Computed values

compound  case  functional  remark  log10 of the equilibrium fractional coverage by the intact molecule at 250 °C, ignoring reactions
bare W(110) surface  HfCl4 adsorbed on a full inhibitor layer of imidazole (bound by imidazole → C3H3N2* + ½ H2; 6.1 per nm²), 1.48 nm² surface unit cell, gas-phase pressure of 10 Pa  transition-state theory on r²SCAN+rVV10  not checked against measurements; with estimated vibrations  -3.7
bare Cu(111) surface  tris(tert-butoxy)(hydroxy)silane adsorbed, 1.48 nm² surface unit cell, gas-phase pressure of 10 Pa  transition-state theory on r²SCAN+rVV10  -  -2.1
bare TiN(100)  (cyclopentadienyl)indium adsorbed on a full inhibitor layer of aniline (bound by aniline → C6H6N* + ½ H2; 4.5 per nm²), less one molecule per cell,, 1.78 nm² cell, gas at 10 Pa  transition-state theory on rev-vdW-DF2//r²SCAN+rVV10  not checked against measurements; its electronic state is in doubt; with estimated vibrations  -8.6
bare Ru(0001) surface  bis(ethylcyclopentadienyl)ruthenium adsorbed on a full inhibitor layer of FC6H4NH2 (bound by FC6H4NH2 → C6H5NF* + ½ H2; 2.5 per nm²), 1.57 nm² surface unit cell, gas-phase pressure of 10 Pa  transition-state theory on rev-vdW-DF2//r²SCAN+rVV10  not checked against measurements; with estimated vibrations  -8.0
a-SiO₂ (4.1 OH/nm²)  dicarbonyl(methylcyclopentadienyl)(nitrosyl)molybdenum adsorbed on a full inhibitor layer of bis(dimethylamino)dimethylsilane (bound by SiMe2(NMe2)2 + H* → SiC4H12N* + C2H7N; 2.1 per nm²), 1.45 nm² surface unit cell, gas-phase pressure of 10 Pa  transition-state theory on HSE06-D3(BJ)//r²SCAN+rVV10  not checked against measurements; one patch of a glass that a learned potential made; the slab has a lower form; with estimated vibrations  -6.9
a-HfO₂ (6.7 OH/nm²)  trichloro(cyclopentadienyl)hafnium adsorbed on a full inhibitor layer of acetic acid (bound by AcOH + OH* → C2H3O2* + H2O; 6.7 per nm²), less one molecule per cell,, 1.19 nm² surface unit cell, gas-phase pressure of 10 Pa  transition-state theory on r²SCAN+rVV10  not checked against measurements; one patch of a glass that a learned potential made; with estimated vibrations  -3.3